DFT results

## As2BaCa2O8 (space group R-3, no. 148)
r²SCAN results
ΔEf: -2.49 eV atom⁻¹

## As4Fe3Ni (space group Pm, no. 6)
r2SCAN+rVV10 results
cell volume per atom: 13.8 Å³/atom